Simulation summary

When GdBeC2 (space group P42/mbc) is calculated with r²SCAN, the average volume per atom is 11.1 Å³/atom.